DFT results

Task: estimate the r2SCAN+rVV10 result for Hg2MgK2S4 in Ibam, no. 72.
Answer: atomic volume 25.4 Å³/atom

Q: What does DFT (r2SCAN) give for CdKP in P63/mmc, no. 194?
A: The atomic volume is 27.6 Å³/atom.